Computed values

| Compound | Functional | abs(ε_barrier) [%] |
|---|---|---|
| layer of InP on +0%-strained GaInAs2, starting with the cation plane | DFT (PBEsol) | 0.0766 |